DFT results

Calculations on SnGe in P-6m2 with PBEsol yield an average volume per atom of 28.6 Å3/atom.
With r²SCAN, we obtain for orthorhombic ordered Cd0.5Hg0.25Zn0.25S0.25Te0.75 in Amm2 an average volume per atom of 31.0 Å3/atom.
Calculations on tetragonal WRh3 in I4/mmm (under an applied pressure of 5 GPa) with HSE06 yield a lowest ω_opt(Γ) (< 0 if imaginary) of 118.0 cm^-1.
With LDA, we obtain for monoclinic PbSnZn2Te4 in C2/m an electronic density of states near the Fermi level (within about 0.2 eV) of 0.281 states/eV per atom.
Calculations on orthorhombic ordered In0.6Al0.4P0.6Sb0.4 in Imm2 with MACE-MPA-0 (machine-learned potential) yield a polycrystalline transverse sound velocity of 2.414 km s⁻¹ and a ΘD (elastic) of 267.9 K.
With LDA, we obtain for TiTa2Ge6 in C222 an electronic density of states near the Fermi level (within about 0.4 eV) of 0.320 states/eV per atom.
With r²SCAN, we obtain for IrCu2 in P-62m a ΔEf of 0.23 eV per atom.
With WC, we obtain for hexagonal TaRhFe in P6_3/mmc (remark: doubtful: it includes the strain energy of another functional's geometry) a ΔEf of -0.28 eV per atom.
Calculations on monoclinic ordered AgInSe0.5S1.5 in C2 ((001)-plane biaxial strain: +1%) with HSE12 (remark: without LO-TO splitting) yield an ω_max(Γ) of 326 cm^-1.
With HSE06, we obtain for tetragonal TaTiRu6 in P4/mmm a calculated VBM–CBM gap of 0.00 eV.
With PET-MAD-S 1.6 (machine-learned potential), we obtain for In3GaAlAs5 in R3m a ΔEf of -0.41 eV per atom.
Calculations on Ba3In2O6 in I4/mmm (+1% biaxial strain in the (110) plane) with PBEsol yield a ΔE vs. the undeformed cell of 2.015 meV per atom and a mean in-plane stress (negative in compression) of 1.866 GPa.
Calculations on monoclinic V3Ru2Ir in C2/m (in the unit cell of V3Co2Ir) with r²SCAN yield a lowest ω_opt(Γ) (< 0 if imaginary) of 97.68 cm^-1.
Calculations on monoclinic Ag2SiS3 in Cc with r²SCAN (remark: without LO-TO splitting) yield an ω_max(Γ) of 576 cm^-1.
With LDA, we obtain for monoclinic AsSeI in P2_1/m a calculated VBM–CBM gap of 0.96 eV.
Calculations on rhombohedral TeSO6 in R-3 with r²SCAN yield a calculated Eg^dir of 2.058 eV.